Relaxed structures from a DFT study of these cases:
- MoF6 adsorbed on aminated monoclinic HfO2(001), with 3.8 bridging NH2 and 3.8 bridging OH per nm²
- the reaction MoF6 → MoF5* + F* on aminated monoclinic HfO2(001), with 3.8 bridging NH2 and 3.8 bridging OH per nm²
- the reaction O-H* + MoF6 → O-MoF5* + HF on aminated monoclinic HfO2(001), with 3.8 bridging NH2 and 3.8 bridging OH per nm²

They can include metastable forms and reference structures, such as a clean host or a free molecule. Learned potentials proposed many of the starting structures, and made any amorphous part.

A slab (F6H24Hf32MoN8O64), relaxed in r2SCAN+rVV10 with the first 40 atoms held:
135
Lattice="10.179 0 0 0 10.3684 0 0 0 30" pbc="T T F"
H 4.284 1.05 6.001
H 9.374 1.047 6
H 4.287 6.232 6
H 9.374 6.232 6.001
H 3.098 2.048 6.49
H 8.188 2.046 6.488
H 3.101 7.232 6.486
H 8.187 7.23 6.488
N 3.767 1.36 6.815
N 8.857 1.359 6.814
N 3.769 6.544 6.813
N 8.856 6.543 6.814
O 4.429 3.962 7.258
O 9.518 3.962 7.258
O 4.428 9.146 7.258
O 9.518 9.146 7.258
H 0.518 0.019 7.366
H 5.608 0.019 7.366
H 0.519 5.203 7.366
H 5.607 5.203 7.37
O 1.145 0.739 7.639
O 6.234 0.739 7.64
O 1.146 5.924 7.638
O 6.234 5.924 7.642
Hf 2.993 4.974 8.156
Hf 8.082 4.974 8.157
Hf 2.992 10.158 8.157
Hf 8.082 10.158 8.157
Hf 5.071 2.412 8.382
Hf 10.161 2.412 8.382
Hf 5.071 7.597 8.382
Hf 10.16 7.596 8.382
O 1.775 3.385 8.637
O 6.864 3.384 8.637
O 1.775 8.568 8.637
O 6.864 8.569 8.637
O 3.574 1.24 9.471
O 8.664 1.239 9.47
O 3.574 6.424 9.47
O 8.663 6.423 9.471
O 4.038 3.893 9.766
O 9.13 3.895 9.764
O 4.042 9.088 9.775
O 9.128 9.08 9.777
O 0.783 1.687 10.33
O 5.866 1.696 10.342
O 0.783 6.878 10.32
O 5.867 6.885 10.332
Hf 2.467 2.771 10.655
Hf 7.558 2.773 10.651
Hf 2.465 7.965 10.653
Hf 7.547 7.971 10.662
Hf 4.705 0.22 11.127
Hf 9.791 0.217 11.115
Hf 4.698 5.398 11.094
Hf 9.784 5.411 11.095
O 1.319 4.298 11.347
O 6.418 4.301 11.347
O 1.323 9.488 11.372
O 6.421 9.509 11.37
O 3.134 6.513 12.025
O 8.213 6.518 12.036
O 3.117 1.333 12.09
O 8.211 1.334 12.07
O 3.622 3.824 12.314
O 8.719 3.833 12.308
O 3.626 9.026 12.32
O 8.714 9.035 12.339
O 0.342 0.864 13.011
O 5.426 6.023 12.994
O 0.341 6.057 12.986
O 5.413 0.851 13.062
Hf 2.051 4.949 13.234
Hf 7.154 4.951 13.242
Hf 2.061 10.142 13.282
Hf 7.164 10.147 13.303
Hf 9.361 2.385 13.713
Hf 4.324 7.58 13.683
Hf 9.375 7.587 13.719
Hf 4.245 2.388 13.75
O 0.891 3.446 14.015
O 5.949 3.463 14.021
O 0.916 8.648 14.015
O 6.046 8.603 13.965
O 2.733 6.455 14.558
O 7.798 6.459 14.582
O 2.662 1.258 14.747
O 7.795 1.288 14.683
O 8.262 3.945 14.85
O 3.158 3.941 14.852
O 3.235 9.118 14.867
O 8.321 9.152 14.943
O 10.07 1.792 15.7
O 4.978 6.989 15.694
O 10.076 6.96 15.666
O 4.901 1.865 15.797
Hf 6.725 2.804 15.932
Hf 1.717 7.877 15.909
Hf 1.609 2.826 15.971
Hf 6.757 8.002 15.981
Hf 3.848 0.096 16.247
Hf 3.79 5.387 16.16
Hf 8.824 5.418 16.18
Hf 8.89 0.219 16.346
O 0.575 4.557 16.484
O 5.586 9.625 16.507
O 0.477 9.418 16.631
O 5.67 4.501 16.661
H 1.196 5.249 16.866
H 6.289 5.23 16.961
H 6.509 0.467 17.054
O 2.344 6.358 17.088
O 7.418 6.43 17.119
O 7.199 1.186 17.181
N 3.085 3.765 17.438
O 2.226 1.179 17.462
N 8.117 3.747 17.457
N 3.033 8.916 17.507
N 7.978 9.027 17.605
H 0.642 9.504 17.585
H 3.843 3.132 17.672
H 8.854 3.107 17.746
H 3.755 8.226 17.687
H 8.596 8.323 17.993
F 9.773 0.877 18.187
F 0.718 2.877 18.339
H 2.652 4.023 18.316
H 7.632 3.996 18.313
H 2.575 9.049 18.399
H 7.44 9.384 18.387
Mo 1.446 1.264 19.133
F 1.014 9.768 19.275
F 2.982 0.453 19.815
F 2.385 2.646 19.956
F 0.246 1.485 20.518

A slab (F6H24Hf32MoN8O64), relaxed in r2SCAN+rVV10 with the first 40 atoms held:
135
Lattice="10.179 0 0 0 10.3684 0 0 0 30" pbc="T T F"
H 4.284 1.05 6.001
H 9.374 1.047 6
H 4.287 6.232 6
H 9.374 6.232 6.001
H 3.098 2.048 6.49
H 8.188 2.046 6.488
H 3.101 7.232 6.486
H 8.187 7.23 6.488
N 3.767 1.36 6.815
N 8.857 1.359 6.814
N 3.769 6.544 6.813
N 8.856 6.543 6.814
O 4.429 3.962 7.258
O 9.518 3.962 7.258
O 4.428 9.146 7.258
O 9.518 9.146 7.258
H 0.518 0.019 7.366
H 5.608 0.019 7.366
H 0.519 5.203 7.366
H 5.607 5.203 7.37
O 1.145 0.739 7.639
O 6.234 0.739 7.64
O 1.146 5.924 7.638
O 6.234 5.924 7.642
Hf 2.993 4.974 8.156
Hf 8.082 4.974 8.157
Hf 2.992 10.158 8.157
Hf 8.082 10.158 8.157
Hf 5.071 2.412 8.382
Hf 10.161 2.412 8.382
Hf 5.071 7.597 8.382
Hf 10.16 7.596 8.382
O 1.775 3.385 8.637
O 6.864 3.384 8.637
O 1.775 8.568 8.637
O 6.864 8.569 8.637
O 3.574 1.24 9.471
O 8.664 1.239 9.47
O 3.574 6.424 9.47
O 8.663 6.423 9.471
O 4.036 3.898 9.774
O 9.132 3.893 9.769
O 4.033 9.078 9.782
O 9.136 9.081 9.768
O 0.786 1.689 10.324
O 5.869 1.694 10.328
O 0.785 6.873 10.322
O 5.868 6.88 10.328
Hf 7.553 7.962 10.644
Hf 2.463 2.782 10.657
Hf 7.556 2.772 10.651
Hf 2.455 7.97 10.669
Hf 4.7 0.22 11.108
Hf 9.804 0.217 11.11
Hf 4.69 5.416 11.11
Hf 9.796 5.397 11.103
O 6.405 4.308 11.344
O 6.415 9.494 11.344
O 1.322 4.293 11.378
O 1.336 9.493 11.384
O 8.233 1.33 12.04
O 8.219 6.514 12.036
O 3.123 1.336 12.063
O 3.112 6.532 12.075
O 3.618 3.846 12.329
O 8.709 3.84 12.321
O 8.712 9.018 12.307
O 3.627 9.043 12.366
O 0.363 0.875 13.015
O 5.43 0.858 12.997
O 5.408 6.045 13.009
O 0.357 6.059 12.987
Hf 7.116 4.922 13.252
Hf 2.079 4.97 13.286
Hf 7.14 10.12 13.255
Hf 2.102 10.175 13.311
Hf 4.284 2.392 13.71
Hf 9.37 2.385 13.704
Hf 9.333 7.543 13.664
Hf 4.275 7.592 13.758
O 5.998 3.423 13.99
O 0.884 8.643 13.982
O 5.995 8.621 13.991
O 0.882 3.507 14.054
O 7.812 1.246 14.591
O 7.787 6.425 14.583
O 2.705 1.327 14.663
O 2.701 6.443 14.706
O 8.269 3.903 14.889
O 3.232 3.958 14.912
O 8.291 9.082 14.87
O 3.165 9.164 14.998
O 4.988 1.782 15.671
O 10.041 1.81 15.703
O 10.051 6.914 15.657
O 4.993 6.964 15.68
Hf 1.647 2.767 15.926
Hf 1.508 8.08 15.859
Hf 6.809 2.682 15.969
Hf 6.801 7.896 15.958
Hf 8.897 0.141 16.214
Hf 8.814 5.348 16.21
Hf 3.823 5.395 16.272
Hf 3.898 0.301 16.449
O 5.624 4.417 16.572
O 0.518 9.585 16.611
O 5.675 9.57 16.598
O 0.461 4.366 16.739
H 6.227 5.122 16.939
H 6.294 10.258 16.973
H 1.405 0.398 17.06
O 7.434 1.157 17.113
O 7.394 6.352 17.109
O 2.081 1.139 17.172
H 1.011 4.978 17.244
F 2.099 6.39 17.162
N 2.955 3.767 17.513
N 8.101 8.942 17.538
N 8.025 3.777 17.551
O 2.996 8.67 17.586
H 3.687 3.099 17.772
H 8.684 3.097 17.911
H 8.788 8.279 17.881
F 4.252 6.42 18.164
H 7.482 4.098 18.344
N 4.389 0.845 18.382
H 2.502 3.984 18.398
H 7.57 9.233 18.352
H 5.26 0.66 18.862
F 1.061 7.761 18.928
H 3.681 1.072 19.067
Mo 2.949 7.729 19.063
F 4.596 8.135 19.781
F 2.587 6.111 19.909
F 2.517 8.968 20.351

A slab (F6H24Hf32MoN8O64), relaxed in r2SCAN+rVV10 with the first 40 atoms held:
135
Lattice="10.179 0 0 0 10.3684 0 0 0 30" pbc="T T F"
H 4.284 1.05 6.001
H 9.374 1.047 6
H 4.287 6.232 6
H 9.374 6.232 6.001
H 3.098 2.048 6.49
H 8.188 2.046 6.488
H 3.101 7.232 6.486
H 8.187 7.23 6.488
N 3.767 1.36 6.815
N 8.857 1.359 6.814
N 3.769 6.544 6.813
N 8.856 6.543 6.814
O 4.429 3.962 7.258
O 9.518 3.962 7.258
O 4.428 9.146 7.258
O 9.518 9.146 7.258
H 0.518 0.019 7.366
H 5.608 0.019 7.366
H 0.519 5.203 7.366
H 5.607 5.203 7.37
O 1.145 0.739 7.639
O 6.234 0.739 7.64
O 1.146 5.924 7.638
O 6.234 5.924 7.642
Hf 2.993 4.974 8.156
Hf 8.082 4.974 8.157
Hf 2.992 10.158 8.157
Hf 8.082 10.158 8.157
Hf 5.071 2.412 8.382
Hf 10.161 2.412 8.382
Hf 5.071 7.597 8.382
Hf 10.16 7.596 8.382
O 1.775 3.385 8.637
O 6.864 3.384 8.637
O 1.775 8.568 8.637
O 6.864 8.569 8.637
O 3.574 1.24 9.471
O 8.664 1.239 9.47
O 3.574 6.424 9.47
O 8.663 6.423 9.471
O 4.04 3.893 9.773
O 9.127 3.898 9.777
O 4.04 9.083 9.769
O 9.123 9.078 9.781
O 0.784 1.685 10.322
O 5.873 1.688 10.324
O 0.784 6.871 10.319
O 5.877 6.871 10.325
Hf 2.464 7.96 10.648
Hf 2.463 2.776 10.657
Hf 7.551 2.779 10.659
Hf 7.551 7.961 10.666
Hf 4.696 0.226 11.105
Hf 9.782 0.226 11.112
Hf 4.711 5.397 11.108
Hf 9.785 5.414 11.111
O 1.316 4.3 11.365
O 6.415 4.29 11.388
O 1.309 9.473 11.37
O 6.409 9.484 11.373
O 3.137 1.337 12.039
O 8.214 1.343 12.048
O 3.134 6.515 12.037
O 8.211 6.524 12.072
O 3.628 3.844 12.333
O 8.718 3.858 12.339
O 3.617 9.026 12.312
O 8.709 9.036 12.358
O 0.351 0.888 12.993
O 5.439 0.874 13.014
O 5.439 6.041 13.001
O 0.348 6.074 12.998
Hf 2.05 4.945 13.267
Hf 7.167 4.966 13.305
Hf 2.054 10.134 13.256
Hf 7.136 10.12 13.28
Hf 4.31 2.413 13.723
Hf 9.38 2.416 13.703
Hf 4.262 7.557 13.68
Hf 9.375 7.577 13.755
O 0.902 3.459 14.022
O 5.979 8.611 14.004
O 6.007 3.485 14.069
O 0.857 8.711 14.069
O 2.727 1.279 14.591
O 7.825 1.264 14.609
O 2.689 6.458 14.599
O 7.795 6.449 14.697
O 3.193 3.938 14.899
O 8.329 3.929 14.934
O 3.193 9.113 14.878
O 8.239 9.102 14.962
O 4.947 6.946 15.649
O 4.964 1.848 15.738
O 10.079 1.766 15.715
O 10.099 6.976 15.678
Hf 1.715 2.733 15.974
Hf 6.797 2.756 15.99
Hf 1.707 7.934 15.997
Hf 6.629 7.974 15.985
Hf 3.762 0.221 16.19
Hf 8.887 0.22 16.18
Hf 3.748 5.374 16.24
Hf 8.935 5.4 16.305
O 5.702 9.791 16.436
O 0.568 4.408 16.643
O 5.579 4.351 16.712
O 0.489 9.595 16.795
H 6.314 0.094 16.859
H 1.15 5.111 17.036
O 2.307 1.195 17.117
O 7.478 1.157 17.147
O 2.328 6.399 17.123
H 1.131 10.305 17.076
O 7.337 6.372 17.166
H 5.919 4.78 17.519
N 3.057 9.005 17.525
N 2.969 3.799 17.566
N 8.066 3.766 17.552
H 8.784 3.097 17.815
H 3.754 8.332 17.833
N 8.086 8.756 17.814
H 3.644 3.125 17.907
F 5.824 7.875 18.027
H 9.086 8.64 17.98
F 9.403 6.351 18.188
H 7.626 4.008 18.436
H 2.441 4.103 18.377
H 2.576 9.301 18.368
H 7.762 9.468 18.47
Mo 7.465 6.947 18.991
F 5.965 5.694 19.057
F 8.071 5.523 20.003
F 8.784 7.822 20.011
F 6.455 7.811 20.261

A slab (F6H24Hf32MoN8O64), relaxed in r2SCAN+rVV10 with the first 40 atoms held:
135
Lattice="10.179 0 0 0 10.3684 0 0 0 30" pbc="T T F"
H 4.284 1.05 6.001
H 9.374 1.047 6
H 4.287 6.232 6
H 9.374 6.232 6.001
H 3.098 2.048 6.49
H 8.188 2.046 6.488
H 3.101 7.232 6.486
H 8.187 7.23 6.488
N 3.767 1.36 6.815
N 8.857 1.359 6.814
N 3.769 6.544 6.813
N 8.856 6.543 6.814
O 4.429 3.962 7.258
O 9.518 3.962 7.258
O 4.428 9.146 7.258
O 9.518 9.146 7.258
H 0.518 0.019 7.366
H 5.608 0.019 7.366
H 0.519 5.203 7.366
H 5.607 5.203 7.37
O 1.145 0.739 7.639
O 6.234 0.739 7.64
O 1.146 5.924 7.638
O 6.234 5.924 7.642
Hf 2.993 4.974 8.156
Hf 8.082 4.974 8.157
Hf 2.992 10.158 8.157
Hf 8.082 10.158 8.157
Hf 5.071 2.412 8.382
Hf 10.161 2.412 8.382
Hf 5.071 7.597 8.382
Hf 10.16 7.596 8.382
O 1.775 3.385 8.637
O 6.864 3.384 8.637
O 1.775 8.568 8.637
O 6.864 8.569 8.637
O 3.574 1.24 9.471
O 8.664 1.239 9.47
O 3.574 6.424 9.47
O 8.663 6.423 9.471
O 4.035 3.896 9.783
O 9.132 3.897 9.772
O 4.038 9.082 9.773
O 9.127 9.079 9.773
O 0.782 1.691 10.326
O 5.873 1.689 10.325
O 0.783 6.874 10.327
O 5.87 6.875 10.328
Hf 2.459 2.779 10.663
Hf 7.553 2.778 10.653
Hf 2.465 7.96 10.655
Hf 7.553 7.957 10.655
Hf 4.695 0.228 11.108
Hf 9.787 0.22 11.106
Hf 4.696 5.409 11.113
Hf 9.797 5.404 11.112
O 1.329 4.303 11.38
O 6.411 4.305 11.36
O 1.321 9.483 11.365
O 6.403 9.479 11.37
O 3.127 1.338 12.049
O 8.217 1.333 12.042
O 3.126 6.519 12.049
O 8.225 6.516 12.045
O 8.717 3.839 12.32
O 3.624 9.024 12.328
O 8.708 9.024 12.329
O 3.627 3.849 12.364
O 0.343 0.868 13.002
O 5.423 0.871 13.011
O 0.345 6.048 13.024
O 5.434 6.059 13.011
Hf 7.146 4.949 13.261
Hf 2.07 4.956 13.298
Hf 2.06 10.137 13.266
Hf 7.135 10.124 13.266
Hf 4.289 2.404 13.739
Hf 9.376 2.395 13.696
Hf 4.283 7.588 13.715
Hf 9.37 7.579 13.718
O 0.907 3.447 14.022
O 5.998 3.45 14.009
O 5.977 8.648 14.045
O 0.882 8.661 14.028
O 2.7 1.284 14.615
O 7.809 1.267 14.599
O 2.734 6.474 14.615
O 7.789 6.453 14.606
O 8.296 3.932 14.886
O 3.187 9.138 14.898
O 8.268 9.114 14.901
O 3.18 3.962 14.99
O 4.989 1.79 15.728
O 10.055 1.795 15.719
O 10.024 7.012 15.737
O 4.95 6.994 15.767
Hf 6.8 2.725 15.946
Hf 1.64 2.744 15.969
Hf 6.77 7.929 15.996
Hf 1.656 7.96 15.973
Hf 3.746 0.222 16.239
Hf 8.839 0.189 16.226
Hf 8.845 5.387 16.223
Hf 3.75 5.466 16.317
O 5.624 4.395 16.624
O 0.524 4.416 16.699
O 5.605 9.621 16.7
O 0.521 9.653 16.709
H 1.131 5.134 17.038
H 6.222 5.111 16.969
H 6.229 10.335 16.992
H 1.137 10.363 17.023
O 7.412 1.206 17.133
O 2.329 1.275 17.138
O 2.199 6.404 17.075
O 7.396 6.381 17.125
F 2.927 3.808 17.518
N 8.064 3.803 17.546
N 2.969 9.004 17.554
N 8.07 8.983 17.555
H 8.739 3.128 17.889
H 3.64 8.318 17.884
H 8.738 8.293 17.881
H 5.319 3.501 18.245
H 7.576 4.154 18.363
H 2.444 9.291 18.373
H 7.553 9.286 18.373
F 4.207 5.535 18.528
N 4.914 3.268 19.153
F 1.884 5.254 19.448
H 5.287 2.461 19.636
F 2.064 2.83 19.629
Mo 3.345 4.155 19.752
F 3.845 5.454 20.956
F 3.661 3.158 21.279

A slab (F6H24Hf32MoN8O64), relaxed in r2SCAN+rVV10 with the first 40 atoms held:
135
Lattice="10.179 0 0 0 10.3684 0 0 0 30" pbc="T T F"
H 4.284 1.05 6.001
H 9.374 1.047 6
H 4.287 6.232 6
H 9.374 6.232 6.001
H 3.098 2.048 6.49
H 8.188 2.046 6.488
H 3.101 7.232 6.486
H 8.187 7.23 6.488
N 3.767 1.36 6.815
N 8.857 1.359 6.814
N 3.769 6.544 6.813
N 8.856 6.543 6.814
O 4.429 3.962 7.258
O 9.518 3.962 7.258
O 4.428 9.146 7.258
O 9.518 9.146 7.258
H 0.518 0.019 7.366
H 5.608 0.019 7.366
H 0.519 5.203 7.366
H 5.607 5.203 7.37
O 1.145 0.739 7.639
O 6.234 0.739 7.64
O 1.146 5.924 7.638
O 6.234 5.924 7.642
Hf 2.993 4.974 8.156
Hf 8.082 4.974 8.157
Hf 2.992 10.158 8.157
Hf 8.082 10.158 8.157
Hf 5.071 2.412 8.382
Hf 10.161 2.412 8.382
Hf 5.071 7.597 8.382
Hf 10.16 7.596 8.382
O 1.775 3.385 8.637
O 6.864 3.384 8.637
O 1.775 8.568 8.637
O 6.864 8.569 8.637
O 3.574 1.24 9.471
O 8.664 1.239 9.47
O 3.574 6.424 9.47
O 8.663 6.423 9.471
O 4.039 3.892 9.769
O 9.128 3.897 9.77
O 4.045 9.083 9.77
O 9.122 9.08 9.793
O 0.777 1.693 10.333
O 5.875 1.691 10.325
O 0.782 6.878 10.324
O 5.871 6.879 10.323
Hf 2.461 7.968 10.649
Hf 2.465 2.773 10.654
Hf 7.557 2.775 10.655
Hf 7.544 7.967 10.668
Hf 4.712 0.22 11.109
Hf 9.788 0.225 11.123
Hf 4.7 5.401 11.099
Hf 9.785 5.413 11.103
O 1.318 4.303 11.355
O 6.412 4.295 11.358
O 1.321 9.495 11.358
O 6.432 9.502 11.379
O 3.142 1.332 12.043
O 3.127 6.519 12.036
O 8.218 6.529 12.046
O 8.212 1.338 12.069
O 3.619 3.84 12.326
O 8.716 3.841 12.322
O 3.625 9.027 12.311
O 8.716 9.043 12.399
O 0.343 0.866 13.02
O 5.449 0.873 13.02
O 0.327 6.048 13.008
O 5.44 6.053 12.978
Hf 2.036 4.928 13.262
Hf 7.161 4.962 13.254
Hf 2.062 10.132 13.271
Hf 7.165 10.156 13.314
Hf 4.274 2.387 13.714
Hf 9.378 2.407 13.725
Hf 4.261 7.556 13.667
Hf 9.389 7.582 13.752
O 0.903 3.441 14.018
O 5.964 3.502 14.042
O 0.926 8.619 13.997
O 5.994 8.628 13.973
O 2.731 1.253 14.602
O 2.701 6.434 14.588
O 7.796 6.452 14.609
O 7.816 1.292 14.672
O 3.18 3.908 14.9
O 8.279 3.968 14.893
O 3.228 9.096 14.883
O 8.278 9.137 15.08
O 4.956 6.917 15.648
O 4.976 1.823 15.725
O 10.049 1.824 15.731
O 10.095 6.975 15.723
Hf 6.74 2.819 15.93
Hf 6.629 7.979 15.914
Hf 1.709 2.707 16.001
Hf 1.722 7.919 15.96
Hf 3.856 0.137 16.24
Hf 3.729 5.359 16.216
Hf 8.818 5.462 16.243
Hf 8.926 0.272 16.355
O 0.578 9.622 16.543
O 0.496 4.433 16.654
O 5.625 4.488 16.721
O 5.674 9.552 16.7
H 1.114 5.132 16.978
H 1.182 10.295 16.956
H 6.535 0.454 17.084
O 2.388 1.18 17.107
H 6.207 5.179 17.098
O 2.339 6.392 17.127
O 7.212 1.2 17.161
O 7.514 6.664 17.172
N 8.048 3.813 17.519
N 2.967 3.794 17.563
N 2.998 8.975 17.552
H 8.8 3.187 17.8
H 3.611 3.092 17.908
H 3.63 8.273 17.917
H 8.763 8.4 18.238
N 8.404 9.352 18.194
F 9.685 1.073 18.259
H 2.454 9.303 18.343
H 7.535 4.002 18.374
H 2.443 4.119 18.368
H 7.42 9.277 18.45
F 0.512 9.435 19.316
Mo 9.225 0.005 19.95
F 7.578 0.829 19.86
F 9.759 1.693 20.485
F 8.179 8.998 20.636
F 10.034 10.002 21.569

A slab (F6H24Hf32MoN8O64), relaxed in r2SCAN+rVV10 with the first 40 atoms held:
135
Lattice="10.179 0 0 0 10.3684 0 0 0 30" pbc="T T F"
H 4.284 1.05 6.001
H 9.374 1.047 6
H 4.287 6.232 6
H 9.374 6.232 6.001
H 3.098 2.048 6.49
H 8.188 2.046 6.488
H 3.101 7.232 6.486
H 8.187 7.23 6.488
N 3.767 1.36 6.815
N 8.857 1.359 6.814
N 3.769 6.544 6.813
N 8.856 6.543 6.814
O 4.429 3.962 7.258
O 9.518 3.962 7.258
O 4.428 9.146 7.258
O 9.518 9.146 7.258
H 0.518 0.019 7.366
H 5.608 0.019 7.366
H 0.519 5.203 7.366
H 5.607 5.203 7.37
O 1.145 0.739 7.639
O 6.234 0.739 7.64
O 1.146 5.924 7.638
O 6.234 5.924 7.642
Hf 2.993 4.974 8.156
Hf 8.082 4.974 8.157
Hf 2.992 10.158 8.157
Hf 8.082 10.158 8.157
Hf 5.071 2.412 8.382
Hf 10.161 2.412 8.382
Hf 5.071 7.597 8.382
Hf 10.16 7.596 8.382
O 1.775 3.385 8.637
O 6.864 3.384 8.637
O 1.775 8.568 8.637
O 6.864 8.569 8.637
O 3.574 1.24 9.471
O 8.664 1.239 9.47
O 3.574 6.424 9.47
O 8.663 6.423 9.471
O 4.036 3.894 9.789
O 9.123 3.899 9.785
O 4.039 9.076 9.771
O 9.127 9.077 9.772
O 0.784 1.696 10.325
O 5.889 1.668 10.284
O 5.89 6.841 10.31
O 0.779 6.877 10.334
Hf 2.457 2.785 10.672
Hf 7.544 2.778 10.652
Hf 2.464 7.96 10.654
Hf 7.554 7.954 10.657
Hf 4.694 0.237 11.093
Hf 9.794 0.219 11.1
Hf 4.696 5.411 11.12
Hf 9.794 5.405 11.125
O 6.363 4.238 11.44
O 1.335 4.315 11.38
O 1.325 9.484 11.363
O 6.388 9.459 11.371
O 3.13 1.34 12.047
O 8.227 1.342 12.029
O 3.129 6.524 12.054
O 8.225 6.521 12.062
O 8.691 3.854 12.346
O 3.627 9.04 12.333
O 8.708 9.031 12.324
O 3.631 3.868 12.387
O 5.489 0.966 12.919
O 0.339 0.863 12.997
O 0.35 6.044 13.034
O 5.466 6.116 12.978
Hf 7.14 10.146 13.249
Hf 7.121 4.939 13.314
Hf 2.082 4.964 13.312
Hf 2.059 10.14 13.267
Hf 4.322 2.397 13.75
Hf 9.343 2.383 13.691
Hf 4.283 7.591 13.715
Hf 9.367 7.574 13.716
O 0.904 3.447 13.98
O 0.88 8.659 14.032
O 5.945 8.725 14.077
O 5.907 3.605 14.24
O 7.806 1.249 14.587
O 2.706 1.288 14.605
O 2.743 6.487 14.627
O 7.794 6.438 14.651
O 8.284 3.885 14.926
O 3.186 9.15 14.917
O 8.263 9.089 14.874
O 3.185 3.949 15.053
O 5.058 1.612 15.555
O 10.082 1.777 15.668
O 5.016 6.956 15.684
O 10.03 6.997 15.735
Hf 1.639 2.737 15.879
Hf 1.664 7.946 15.968
Hf 6.761 7.979 15.95
Hf 8.867 0.188 16.175
Hf 6.682 2.722 16.173
Hf 8.931 5.299 16.194
Hf 3.754 0.221 16.273
Hf 3.802 5.476 16.383
O 0.614 4.419 16.644
O 5.606 9.585 16.749
O 0.551 9.655 16.698
H 1.234 5.21 16.898
O 7.538 1.203 17.139
O 5.544 4.306 17.068
O 2.154 6.346 17.074
H 1.142 10.345 17.068
H 6.209 10.274 17.112
O 2.382 1.369 17.151
O 7.479 6.389 17.156
N 8.087 8.97 17.508
N 8.219 3.818 17.586
N 2.963 8.968 17.562
H 8.904 3.096 17.788
H 8.777 8.291 17.807
H 3.647 8.296 17.901
F 5.308 2.21 17.95
N 3.174 3.933 18.012
H 7.053 6.094 17.995
H 3.026 2.921 18.07
F 4.468 6.079 18.239
H 2.438 9.241 18.387
H 7.631 9.302 18.352
H 7.862 4.095 18.492
H 2.537 4.354 18.686
Mo 5.101 4.027 18.954
F 6.496 5.36 19.264
F 6.471 3.116 19.817
F 4.146 2.709 19.934
F 4.317 4.985 20.317

A slab (H24Hf32N8O64), relaxed in r2SCAN+rVV10 with the first 40 atoms held:
128
Lattice="10.179 0 0 0 10.3684 0 0 0 30" pbc="T T F"
H 4.284 1.05 6.001
H 9.374 1.047 6
H 4.287 6.232 6
H 9.374 6.232 6.001
H 3.098 2.048 6.49
H 8.188 2.046 6.488
H 3.101 7.232 6.486
H 8.187 7.23 6.488
N 3.767 1.36 6.815
N 8.857 1.359 6.814
N 3.769 6.544 6.813
N 8.856 6.543 6.814
O 4.429 3.962 7.258
O 9.518 3.962 7.258
O 4.428 9.146 7.258
O 9.518 9.146 7.258
H 0.518 0.019 7.366
H 5.608 0.019 7.366
H 0.519 5.203 7.366
H 5.607 5.203 7.37
O 1.145 0.739 7.639
O 6.234 0.739 7.64
O 1.146 5.924 7.638
O 6.234 5.924 7.642
Hf 2.993 4.974 8.156
Hf 8.082 4.974 8.157
Hf 2.992 10.158 8.157
Hf 8.082 10.158 8.157
Hf 5.071 2.412 8.382
Hf 10.161 2.412 8.382
Hf 5.071 7.597 8.382
Hf 10.16 7.596 8.382
O 1.775 3.385 8.637
O 6.864 3.384 8.637
O 1.775 8.568 8.637
O 6.864 8.569 8.637
O 3.574 1.24 9.471
O 8.664 1.239 9.47
O 3.574 6.424 9.47
O 8.663 6.423 9.471
O 4.038 3.895 9.772
O 9.129 3.896 9.772
O 4.039 9.082 9.774
O 9.127 9.083 9.778
O 0.779 1.691 10.334
O 5.873 1.687 10.326
O 0.783 6.876 10.328
O 5.871 6.876 10.324
Hf 2.464 2.775 10.655
Hf 7.553 2.775 10.655
Hf 2.465 7.962 10.66
Hf 7.551 7.962 10.656
Hf 4.697 0.222 11.11
Hf 9.788 0.221 11.118
Hf 4.698 5.406 11.105
Hf 9.79 5.406 11.104
O 1.32 4.299 11.366
O 6.411 4.298 11.362
O 1.321 9.488 11.37
O 6.411 9.487 11.373
O 3.127 1.332 12.045
O 3.126 6.514 12.046
O 8.22 6.517 12.037
O 8.214 1.335 12.059
O 3.622 3.839 12.328
O 8.717 3.836 12.326
O 3.627 9.025 12.331
O 8.71 9.023 12.337
O 0.328 0.858 13.036
O 5.435 0.878 13.014
O 0.334 6.043 13.015
O 5.439 6.059 12.994
Hf 2.049 4.939 13.27
Hf 7.158 4.967 13.256
Hf 2.06 10.13 13.279
Hf 7.146 10.141 13.272
Hf 4.271 2.395 13.717
Hf 9.371 2.409 13.728
Hf 4.292 7.574 13.717
Hf 9.378 7.58 13.721
O 0.894 3.443 14.032
O 5.969 3.491 14.035
O 0.903 8.636 14.025
O 5.992 8.653 14.028
O 2.722 1.266 14.608
O 7.791 1.283 14.65
O 2.703 6.453 14.605
O 7.814 6.459 14.598
O 3.182 3.93 14.899
O 8.271 3.955 14.884
O 3.199 9.109 14.899
O 8.293 9.134 14.911
O 4.967 1.836 15.743
O 4.965 6.963 15.712
O 10.024 1.827 15.798
O 10.058 7.011 15.76
Hf 6.735 2.813 15.931
Hf 1.694 2.727 15.997
Hf 1.696 7.931 15.979
Hf 6.701 8.034 16.021
Hf 3.836 0.15 16.241
Hf 8.879 0.179 16.218
Hf 3.748 5.388 16.219
Hf 8.817 5.438 16.222
O 0.55 9.66 16.635
O 0.51 4.444 16.674
O 5.629 4.474 16.699
O 5.609 9.608 16.676
H 1.19 0.013 16.921
H 1.131 5.155 16.973
H 6.244 5.208 16.984
H 6.585 0.468 17.133
O 2.336 1.192 17.124
O 2.328 6.401 17.137
O 7.393 6.451 17.141
O 7.293 1.189 17.189
N 8.069 3.782 17.504
N 2.983 3.804 17.554
N 2.965 8.994 17.573
N 8.119 9.057 17.598
H 8.808 3.143 17.775
H 3.64 3.106 17.884
H 3.601 8.298 17.94
H 8.761 8.34 17.913
H 7.564 4.018 18.351
H 2.464 4.121 18.365
H 2.427 9.345 18.357
H 7.565 9.333 18.4
